c-boron nitride, Si–H complex (Si$_{B}$–H$_{i}$), charge state 0 by r²SCAN (remark: such values missed their lab check, which had only other elements) => initial-state B 1s core-level binding-energy shift relative to the perfect crystal, averaged over 3 atoms 1.9 Å from the defect center 0.36 eV, initial-state B 1s core-level binding-energy shift relative to the perfect crystal, averaged over 4 atoms 2.8 Å from the defect center 0.06 eV, initial-state B 1s core-level binding-energy shift relative to the perfect crystal, averaged over 3 atoms 3.3 Å from the defect center 0.23 eV